DFT results

| Formula | Symmetry | Case | Functional | Remark | Calculated band gap [eV] |
|---|---|---|---|---|---|
| aluminium tantalate | I41md | -1.5% biaxial strain in the (001) plane | DFT (PBE) | - | 2.55 |
| TiMoSe2Te2 | - | atomically thin sheet | rVV10 | - | 0.00 |
| ordered Al0.75Ga0.25P | P-43m | +1.5% uniaxial strain along [001] | HSE06@PBE | - | 2.25 |
| ordered HfGe0.5Si0.5O4 | Cmm2 | - | r²SCAN+rVV10 | - | 3.17 |
| PbHf3O4H6 | Fm-3m | at 12 GPa | PBE0@PBE | - | 3.36 |
| cubic strontium zirconium oxide | Pm-3m | - | LAK | - | 4.09 |
| Zn3InAlO6 | R3m | +1% uniaxial strain along [0001] | DFT (PBEsol) | - | 1.27 |
| Sn2Si3Ge5 | R3m | +0.75% uniaxial strain along [0001] | hybrid DFT (HSE06) | doubtful: the step to a band edge, which was taken from another method's bands, may not hold here | 0.00 |